First-principles data

We ran MACE-MPA-0 (machine-learned potential) on a (001)-oriented Cu₄MgP₂ surface (P4₂/mnm) (film 5.6 angstroms in thickness) and found that its surface energy σ is 0.79 J m-2.
When stannite CuGaSe₄Zn₂ (I-42m) is calculated with PBEsol, the density is 5.466 g/cm³, the average nearest-neighbour interatomic distance is 2.410 angstrom, the unit-cell edge length a is 5.615 angstrom, the c-axis length is 11.18 angstrom and the average distance from Zn to its 4 nearest neighbors is 2.440 angstrom.
When Pd-site Li (site 1 of 2) in D022 NbPd₃ (I4/mmm) (dopant: Li, 6.67%) is calculated with r2SCAN+SOC, the average DOS within approximately ±0.4 eV of the Fermi level is 0.504 states/eV per atom.
We ran LDA on Co-site Sb in C15 Co₂Nb (dopant: Sb, 25%) and found that its average DOS within approximately ±0.4 eV of the Fermi level is 1.339 states/eV per atom.
When GaLa₄Sb (C2/c) is calculated with r2SCAN, the minimum interatomic distance is 3.157 angstrom.
We ran r2SCAN on a neutral vacant Ba site (11-fold site) in Ba₈IrO₂ (P-1) (33-atom supercell, elemental reference states) and found that its defect formation energy is 1.59 eV.
We ran PET-OMat-S (machine-learned potential) on MoNb₂Te₁₆V₄W (Amm2) (remark: doubtful: it includes the strain energy of another functional's geometry) and found that its formation energy per atom is -0.31 eV per atom.
When O-site P (site 4 of 4) in Ba₃O₇Sr₄ (Immm) (on 1 of 14 sublattice sites) is calculated with PBEsol, the substitution energy is 5.37 eV.